DFT results

[LDA] Bi₂Pb₂S₅ (space group No. 164), P3̄m1 configuration, 0% heteroatomic pairs (remark: doubtful: it includes the strain energy of another functional's geometry): energy relative to the P-3m1 order with 29% unlike pairs = 114.6 meV/atom